Relaxed structures from a DFT study of an ordered monolayer of the alcohol C4H10O (R-OH → RO* + H*, R = butyl, H* on a surface anion) on bare β-Ga2O3(010)

They can include metastable forms, forms that only their symmetry keeps from distorting, and reference structures, such as a clean host or a free molecule. Many lattices were held, and may come from another functional. Learned potentials proposed many of the starting structures, and made any amorphous part.

A slab (4 C, 24 Ga, 10 H and 37 O atoms), relaxed in rev-vdW-DF2 with the first 20 atoms held:
75
Lattice="2.8843 11.8541 0 -5.7975 0 0 0 0 36" pbc="T T F"
O -4.342 0.069 1.014
O -4.298 3.641 1.036
O -1.664 3.983 1
O -1.263 7.878 1
O 1.372 8.219 1.035
O 1.416 11.791 1.014
Ga -4.383 1.8 1.404
Ga -0.049 4.481 1.366
Ga -2.877 7.38 1.366
Ga 1.456 10.06 1.404
Ga -1.458 0.983 2.488
Ga -2.792 4.064 2.47
Ga -0.135 7.796 2.471
Ga -1.469 10.877 2.488
O 0.099 5.854 2.574
O -3.025 6.006 2.574
O 0.068 2.008 2.723
O -2.979 2.07 2.684
O 0.053 9.79 2.684
O -2.995 9.852 2.723
O -1.597 4.081 4.068
O -1.321 7.776 4.076
O 1.312 7.985 4.143
O -1.496 0.026 4.156
O -4.239 3.872 4.151
Ga 0.02 4.936 4.21
Ga -2.942 6.932 4.2
O -1.442 11.838 4.154
Ga -4.505 1.881 4.323
Ga 1.563 9.981 4.312
Ga -2.782 3.98 5.543
Ga -0.128 7.876 5.559
Ga -1.523 0.976 5.749
O -3.024 2.084 5.689
O -3.001 5.895 5.726
O 0.058 5.958 5.738
O 0.087 9.783 5.677
Ga -1.427 10.872 5.739
O 0.081 1.901 5.844
O -3.031 9.951 5.829
O -4.409 3.852 7.243
O -1.604 4.095 7.164
O -1.331 7.796 7.156
O 1.432 7.993 7.2
O -4.26 0.014 7.341
Ga -2.899 6.891 7.284
Ga -0.036 5.031 7.351
O 1.309 11.834 7.356
Ga -4.8 1.861 7.577
Ga 1.829 9.976 7.557
Ga -2.931 4.005 8.43
Ga -0.015 7.822 8.47
O -3.176 2.272 8.843
O 0.251 9.576 8.828
Ga -1.767 1.037 8.905
O -3.108 5.827 8.907
O 0.17 6.049 8.925
Ga -1.188 10.765 8.869
O -0.166 1.857 9.045
O -2.763 9.902 8.976
H -4.143 5.938 9.112
O -0.065 11.832 10.072
H -4.148 1.529 10.824
H -2.328 11.088 11.138
C -3.596 0.653 11.198
H -2.792 0.988 11.878
C -1.66 11.549 11.895
H -0.141 1.249 12.429
H -1.097 10.723 12.366
H 1.591 10.865 12.757
C -5.427 0.404 12.926
C 2.221 11.315 13.542
H -4.799 0.846 13.721
H -3.089 10.492 14.088
H 1.562 11.843 14.25
